First-principles data

According to r2SCAN, fcc Cu symmetric tilt Σ5 (310)/[001] GB with Ge solute (replacing the least crowded copper atom, one solute atom for every 0.81 nm²) (remark: this method missed its lab check) has an impurity segregation energy with respect to the substitutional position in bulk Cu (negative = attractive) of -0.14 eV.